One impact of a neutral 25 eV Ar atom on Si(100)-(2×1) with Br-saturated dimers (1 Br on each dimer Si) (incident along the normal, aimed at a point 0.1 Å from the highest atom, which is Br, on a line that passes 0.10 Å from Br 2.1 Å above the top and 0.70 Å from Si at the top, slab at 0 K, at the moment of the greatest force on the projectile) was studied in RPBE on r²SCAN geometries (remark: not checked against measurements; one trajectory, not a mean), where its potential energy change ΔE_pot from the resting slab and far-off projectile equals 17.96 eV.
Within r²SCAN+rVV10 on r²SCAN geometries, one impact of a neutral 5 eV F atom on monoclinic HfO₂(1̄11) after fluorination to a coverage of 18.3 F/nm² (incident along the normal, on a line that passes 1.14 Å from F 1.0 Å above the top and 1.30 Å from Hf 0.5 Å below the top, slab at 0 K, at the moment of the greatest force on the projectile) (remark: not checked against measurements; one trajectory, not a mean) is found to have a potential energy change ΔE_pot from the resting slab and far-off projectile of 1.08 eV.
Within r2SCAN, one impact of a neutral 8 eV He atom on bare W(100) (incident along the normal, on a line that passes 1.45 Å from W at the top and 1.70 Å from W at the top, slab at 0 K, at the moment of the greatest force on the projectile) (remark: not checked against measurements; one trajectory, not a mean) is found to have a potential energy change ΔE_pot from the resting slab and far-off projectile of 6.27 eV.
One impact of a neutral 6.8 eV Xe atom on bare Pt(111) (incident at 45° from the normal, on a line that passes 1.72 Å from Pt at the top and 1.99 Å from Pt at the top, slab at 0 K, at the moment of the greatest force on the projectile) was studied in RPBE on r²SCAN geometries (remark: not checked against measurements; one trajectory, not a mean), where its potential energy change ΔE_pot from the resting slab and far-off projectile equals 2.87 eV.
One impact of a neutral 5 eV F atom on rearranged form of amorphous SiO2 with F (incident along the normal, aimed at a point 0.1 Å from the highest Si atom, on a line that passes 0.89 Å from F 0.8 Å above the top and 0.10 Å from Si 0.4 Å below the top, slab at 0 K, at the moment of the greatest force on the projectile) was studied in r2SCAN (remark: not checked against measurements; one trajectory, not a mean; a learned potential made the glass), where its potential energy change ΔE_pot from the resting slab and far-off projectile equals 1.69 eV.